Ba_Bi in Aurivillius-phase SBT [Cmc21] (under the most favourable growth conditions for the dopant, Δμ_Ba = -5.52 eV and Δμ_Bi = -1.56 eV relative to the elemental phases) was studied in r2SCAN with HSE06 band edges (remark: not converged with the cell's size; not checked against measurements), where its formation energy with Fermi level at valence band top (charge +3) equals -1.49 eV, its formation energy with Fermi level at valence band top (charge +1) equals 0.37 eV and its formation energy with Fermi level at valence band top (charge -1) equals 2.22 eV.
Within r2SCAN, the 11 O atoms (those within 4 Å of the defect) at interstitial H (charge -1; as H on metal; nearest metals In at 1.8 Å, Zn at 1.9 Å, Ga at 2.7 Å, Zn at 2.8 Å and In at 3.6 Å) in amorphous oxide with a metal composition of In:Ga:Zn = 2:1:2 (remark: not checked against measurements; a learned potential made the glass; usually not the lowest form at this charge; includes a lasting rearrangement of the glass; without the cell's charged background, about 0.2 eV higher per unit of positive charge) is found to have a mean initial-state O 1s binding-energy shift (relative to the same atoms without the defect) of 0.00 eV.
Within harmonic transition-state theory on RPBE//rev-vdW-DF2, the decomposition of chemisorbed or physisorbed CH2NH2 to surface-bound CHNH2 and H on Si/Ti-terminated Ti5Si3(0001) (remark: the program warned about an electronic state; the barrier may be too low, as DFT didn't follow the whole path) is found to have a log10 of the forward rate constant in s⁻¹ (200 °C) of 3.2, a log10 of the forward rate constant in s⁻¹ (300 °C) of 5.0, a log10 of the forward rate constant in s⁻¹ (400 °C) of 6.2 and a log10 of the backward rate constant in s⁻¹ (300 °C, per site at unit coverages) of -1.4.
Within HSE06, the F_O–H_i pair in alpha-quartz germanium oxide (charge +1, spin 1/2, about C1 symmetry, nucleus: F with 1 Ge at 1.72 Å, part of the defect, 3.08 Å from the atom with the most spin) (remark: this charge is never the stable one; in a test radical the isotropic part was over 25% off the all-electron value) is found to have an isotropic ¹⁹F hyperfine coupling a of 5.78 MHz and an axial ¹⁹F hyperfine coupling b (A∥ = a + 2b) of 1.30 MHz.
Within HSE06, N_B in zinc-blende boron nitride (-1 charge state, S = 1/2, symmetry close to Cs) is found to have a net spin on all the B atoms of 0.03 electrons and a net spin on all the N atoms of 0.97 electrons.
the transition state of the gas-phase protolysis Al(CH3)(OH)Cl + H2O → Al(OH)2Cl + CH4 (singlet path) was studied in ωB97X-D3(BJ), where its magnitude of the imaginary frequency equals 1314 cm-1, its Al-H distance (additional bond between the two reactants) equals 1.79 Å, its Al-H Mayer bond order (additional bond between the two reactants) equals 0.15 and its total Hirshfeld charge on the first reactant's atoms equals -0.05 e.
An ordered monolayer of the alkyne C12H5F17 (R-C≡CH → RCC* + ½ H2, R = 1H,1H,2H,2H-perfluorodecyl) on clean TiN(100) surface (2-molecule cell, 3.2 molecules/nm²) was studied in rev-vdW-DF2 (remark: not checked against measurements), where its reaction energy per molecule (from the uncoated surface and the gas, negative if favourable) equals -0.94 eV, its reaction energy per area (from the uncoated surface and the gas, negative if favourable) equals -3.0 eV/nm² and its work function of the uncoated surface equals 3.18 eV.
The etch step (*O)3Si(NH2) + HF(g) + HF(g) → (*O)2SiF(NH2) + *OH + HF(g) (HF breaking the Si-O back bond, with a second HF as the proton's relay) on α-cristobalite SiO2(101) surface with 4.9 NH2 groups per nm² (1.63 nm² surface cell) was studied in transition-state theory on HSE06-D3(BJ)//r2SCAN+rVV10 (remark: r2SCAN+rVV10 missed its lab check on barriers; a higher saddle may lie on the way; the products lie above the transition state; the surface is metastable, as it has a lower form), where its log10 of the rate constant of crossing the barrier in s⁻¹ (from the adsorbed state, 25 °C) equals -15.1, its log10 of the rate constant of crossing the barrier in s⁻¹ (from the adsorbed state, 250 °C) equals -3.4 and its log10 of the rate constant of crossing the barrier in s⁻¹ (from the adsorbed state, 600 °C) equals 2.8.
W substituting for Al at the coincidence interface of RuAl(110) with N-terminated TiN(111) (on the highest-compression Al site, 1 solute per 1.64 nm², 13:21 surface-cell ratio, 11.3° in-plane rotation, TiN under 1.7% and -1.2% strain) was studied in r2SCAN (remark: not checked against measurements; an idealized interface, with no sites tried inside the TiN), where its segregation energy from a substitutional site in bulk RuAl (negative if bound) equals 0.48 eV.
Ni-for-Al substitution at the coincidence-site-lattice interface of θ-CuAl2(001) (Al-terminated) and α-quartz SiO2(0001) (O-terminated) (Γ = 1/1.08 atoms/nm², 3:5 interface supercell, twisted by 15°, SiO2 lattice strained 3.5% and -0.4%) was studied in PBEsol (remark: the same calculation in r2SCAN missed its lab check; an idealized interface, with no sites tried inside the SiO2; the partner has distorted; may depend strongly on the coverage; the conductor would break within itself first; the fracture surfaces are metastable; the bare oxygen-rich face may have a lower form), where its Rice-Wang change in the work of separation per solute atom (negative if embrittling) (solute on the CuAl2 fracture surface) equals 0.48 eV.
the reaction Cu(acac)* + H* → Cu* + Hacac* on Al/Cu-terminated η2-CuAl(001) (axes b < c < a) (Hacac: acetylacetone (enol), acac: acetylacetonate) was studied in RPBE//rev-vdW-DF2 (remark: this method puts whole depositions too far uphill), where its reaction energy (each species adsorbed separately) equals 0.16 eV.
Within r2SCAN+rVV10, the reaction 1/2 Cl2(g) → Cl(surface) on initially bare Au(100), after adsorbing 11.9 Cl per nm² (1.34 nm² cell) (remark: this method missed its lab check; a rebuilt layer, which a real surface needn't reach) is found to have a mean reaction energy (from zero up to this coverage) of -1.02 eV and a mean reaction energy (from 8.9 per nm² up to this coverage) of -0.55 eV.
Within ωB97M(2) with measured sublimation enthalpies and rev-vdW-DF2's formation energy of the solid, the net deposition reaction MoBr4 (g) + 12 SiH2Cl2 (g) -> MoSi2 (s) + 8 SiHCl3 (g) + 2 SiBr2 (g) + 8 H2 (g) (remark: the same calculation in ωB97M-V missed its lab check) is found to have a reaction enthalpy at 298 K of -2.06 eV.
Within ωB97M-V//ωB97X-D3(BJ), the reactant complex of the gas-phase protolysis AlCl3 + PH3 → Al(PH2)Cl2 + HCl (singlet) (remark: not checked against measurements) is found to have an enthalpy at 298 K relative to the separated reactants of -73.0 kJ/mol.
O interstitial near the amorphous HfO2/amorphous Al2O3 interface (at a depth of 1.8 Å in amorphous HfO2 from interface 1, bonded to 2 Al + 1 O for q = +2 and to 4 Al for q = -2) was studied in HSE06 (remark: one site in one model; the defect moves or rebonds away from this site; its depth differs with its charge; this method missed its lab check), where its effective correlation energy U (charge +1) equals -0.34 eV.
the tetragonal P42/nmc phase of HfO2 in which lanthanum replaces 6.25% of the cations, filling consecutive cation planes normal to the polar phase's b axis one at a time, and 1.56% of the oxygen atoms are removed for charge balance (fully relaxed Hf30La2O63 supercell) was studied in HSE06 on r2SCAN+rVV10 geometries (remark: not checked against measurements; the tetragonal cell is distorted, and is tetragonal only on average), where its calculated band gap (counting any defect levels) equals 5.74 eV.
Within r2SCAN with a full core hole, an O atom (neighbours Zn at 1.91 Å (which has 5 O), Zn at 1.92 Å (4 O), In at 2.24 Å (4 O); 3.1 Å from the defect) at an O vacancy (charge 0; the missing O was bonded to 3 In; nearest metals In at 1.3 Å, In at 1.7 Å, In at 3.4 Å, Zn at 3.5 Å and In at 3.5 Å) in amorphous indium zinc oxide with an atomic In:Zn ratio of 2:1 (1 eV broadening, energies calibrated against the measured ZnO peak) (remark: not checked against measurements; a learned potential made the glass; the structure isn't a minimum in HSE06; it may ionize in a larger cell; includes a lasting rearrangement of the glass) is found to have a peak cross-section of the O K-edge absorption (1st of 2 peaks) of 0.93 Mb and a peak cross-section of the O K-edge absorption (2nd of 2 peaks) of 0.63 Mb.
Within HSE06 on r2SCAN geometries, Sn-doped MgZnO2 (Pmc2₁), 6.25% Sn_Mg, 1.3×10²¹ cm⁻³ (ordered-alloy model without spin-orbit coupling, periodic arrangement of neutral dopant atoms, undoped bulk r2SCAN cell dimensions) (remark: not checked against measurements) is found to have a calculated mean energy of the Sn s level in the gap (above the valence band edge) of 1.98 eV, a calculated bottom of the Sn s level in the gap (above the valence band edge) of 1.96 eV, a calculated top of the Sn s level in the gap (above the valence band edge) of 2.02 eV, a filling of the Sn s level in the gap of 100 % and a share on Sn of the Sn s level in the gap of 34 %.
a normal As–As bond in the vicinity of the GaAs(001)/Al2O3 interface (GaAs with As termination) (1.5 Å into the GaAs from interface 2, the lower As-terminated (001) face of GaAs against Al2O3, total charge +1, reaction: among the atoms of As-H-As, a step that breaks As-H, As-As and O-Al and forms As-As, As-Al and O-H) was studied in r2SCAN (remark: one path at one site in one model; a more direct path may be much lower; an end point may not be fully relaxed; more than one step, with one saddle converged; the products have a lower arrangement; only H's modes are counted; not checked against measurements), where its zero-point correction to the forward barrier (with hydrogen) equals -0.072 eV, its zero-point correction to the forward barrier (with deuterium) equals -0.051 eV, its zero-point correction to the reverse barrier (with hydrogen) equals -0.167 eV, its zero-point correction to the reverse barrier (with deuterium) equals -0.118 eV, its zero-point correction to the reaction energy (with hydrogen) equals 0.095 eV and its zero-point correction to the reaction energy (with deuterium) equals 0.067 eV.
Within HSE06, Na_i in triclinic Ge4SeS3 [P-1] (ordered phase of the alloy) is found to have a distance from the Na atom to its nearest neighbour, S (charge +1) of 2.50 Å.
interstitial F in amorphous InGaZnO4 of low density (4.75 g/cm³) (at a site where it rests at charge -1 as a fluoride ion, with F bonded to Zn at 1.96 Å, Zn at 2.29 Å, Fermi level at the conduction band minimum, against ½F2) was studied in HSE06 (relaxed in HSE06) (remark: a learned potential made the glass; not checked against measurements; one site in one model), where its formation energy (charge -1) equals -3.66 eV.
gaseous Pt(MeCp)Me2(NH2)⁺ (doublet, cation of: amidodimethyl(methylcyclopentadienyl)platinum) was studied in ωB97X-D3(BJ), where its Hirshfeld charge on the Pt atom equals 0.59 e, its Hirshfeld charge on the methylcyclopentadienyl ligand equals 0.31 e, its Hirshfeld charge on each methyl ligand equals -0.02 e, its Hirshfeld charge on the amido ligand equals 0.14 e, its Hirshfeld spin population on the Pt atom equals 0.24 and its Hirshfeld spin population on the methylcyclopentadienyl ligand equals 0.13.
Within PBEsol ΔSCF on HSE06 geometries, a C atom (bonded to 1 C at 1.51 Å and 3 Si at 1.96 to 1.99 Å; 1.6 Å from the defect's centre; 5.5 Å into the 4H-SiC from the interface) at a Si vacancy (charge +2; 6.8 Å into the 4H-SiC from the interface) in a stack of SiO2/4H-SiC(11-20) stack (remark: atoms' shifts narrowly missed their lab check; one small model of the interface; atoms move off their sites) is found to have a core-level C 1s binding-energy shift (relative to the same atom without the defect) of 1.65 eV, an initial-state part of the C 1s shift (relative to the same atom without the defect) of 1.89 eV and a final-state (screening) part of the C 1s shift (relative to the same atom without the defect) of -0.24 eV.
CH3OH* dissociation to CH2OH* and H* on the Ir(111) surface with 1.9 preadsorbed EtCp ligands per nm² (surface cell area 1.61 nm²) was studied in harmonic transition-state theory on rev-vdW-DF2 (remark: this method missed its lab check on clean surfaces' barriers), where its log10 of the forward rate constant in s⁻¹ (200 °C) equals 5.3, its log10 of the forward rate constant in s⁻¹ (300 °C) equals 6.5, its log10 of the forward rate constant in s⁻¹ (400 °C) equals 7.3 and its log10 of the backward rate constant in s⁻¹ (300 °C, per site at unit coverages) equals 7.2.
Within HSE06 + one-dimensional multiphonon theory, N on O's site next to Ta on Hf's site in monoclinic HfO2 [P21/c] (on the O site with 4 Hf neighbours at a mean 2.20 Å, net spin 1 μB at charge -1 and 2 μB at charge -2) (remark: the pair isn't bound at some charges; such values missed their lab check badly, and real capture can be far faster) is found to have a direct multiphonon capture cross-section at 300 K (electron capture at charge -1) of 4.6e-19 cm², a direct multiphonon capture cross-section at 150 K (electron capture at charge -1) of 5.5e-20 cm², a direct multiphonon capture cross-section at 450 K (electron capture at charge -1) of 1.5e-18 cm², a direct multiphonon capture coefficient at 300 K (electron capture at charge -1) of 4.3e-12 cm³/s and an activation energy of the capture cross-section near 300 K (electron capture at charge -1) of 0.08 eV.
WF6/TiO2-terminated tetragonal SrTiO3(001) (clean) (coverage 0.83 per nm², reacted: split into WOF5 (with O from the surface, on Ti) and F (on Sr and Ti), 1 W-F bond opened) was studied in HSE06-D3//r2SCAN+rVV10 (remark: not checked against measurements; the real surface's reconstruction is left out; other products may be lower), where its reactive adsorption energy from the gas (negative if exothermic) equals -3.25 eV.
gaseous Sc(NH2)(NEtMe)2 (name: amidobis(ethylmethylamido)scandium) was studied in ωB97M-V//ωB97X-D3(BJ), where its Sc 4s share of the extra electron's orbital in the relaxed anion equals 35 %, its Sc 3d share of the extra electron's orbital in the relaxed anion equals 30 %, its share of the extra electron's orbital in the relaxed anion that lies outside the free atoms' occupied shells equals 29 % and its root-mean-square radius of the extra electron's orbital in the relaxed anion equals 2.7 Å.
Within r2SCAN+rVV10, a free-standing (101) film of 6 cation layers cut from anatase (I41/amd) TiO2 (2×1 cell, bare, doped with 1 Si for Ti per 39 Å² cell, dopants in the second cation layer) (remark: not checked against measurements; the k-mesh can miss a band edge) is found to have an ionisation energy (face near the dopants) of 7.66 eV, an ionisation energy (far face) of 7.67 eV, an electron affinity (face near the dopants) of 5.04 eV, an electron affinity (far face) of 5.04 eV and a calculated band gap (counting any surface states) of 2.63 eV.
Cl trapped at a vacancy of C in HfC [Fm-3m] (Cl next to 6 Hf) was studied in r2SCAN, where its Bader charge of Cl equals -0.93 e and its Bader volume of Cl equals 16.3 Å³.
Within rev-vdW-DF2, N(CH3)2* → CH3NCH2* + H* on Si-precovered Co/Si-terminated CoSi(100) (12.8 Si/nm²) (surface cell area 1.17 nm²) (remark: not checked against measurements; the surface itself rearranges) is found to have a reaction energy (each species adsorbed separately) of 0.25 eV.
antipolar orthorhombic (Pbca) ZrO2 with Mg on 3.12% of cation sites, compensating vacancies on 1.56% and uncompensated vacancies on 1.56% of O sites (cell and ions relaxed to zero stress, single Zr31MgO62 SQS cell) was studied in LDA (remark: not checked against measurements), where its energy relative to the polar Pca21 phase equals -9.5 meV per formula unit.
the reaction Hf(CH3O)(MeCp)2(CH3)(NH3)* → Hf(CH3O)(MeCp)2(CH3)(NH2)* + H* on Hf/N-terminated HfN(100) was studied in rev-vdW-DF2 (remark: the barrier may be too low, as DFT didn't follow the whole path; the barrier may be far too high, as the path may not begin at the reactant's lowest pose), where its N-H distance in the transition state (breaking bond) equals 1.46 Å, its magnitude of the transition state's imaginary frequency (rigid slab) equals 819 cm-1, its net Bader charge on the adsorbate in the transition state equals -0.72 e and its zero-point correction to the forward barrier equals -0.02 eV.